[DFT-r2SCAN] one nitrogen atom introduced into the amorphous Ru₈₀P₂₀ structure, single model, ground-state site, Ru neighbours (1.94, 1.95, 1.97, 2.05, 2.17 Å) (remark: a learned potential made the glass): N vibrational frequency (frozen host, lowest of three modes) = 452 cm^-1, middle of the three N normal-mode frequencies in a rigid host = 490 cm^-1, highest of the three normal-mode frequencies of nitrogen in a rigid host = 713 cm^-1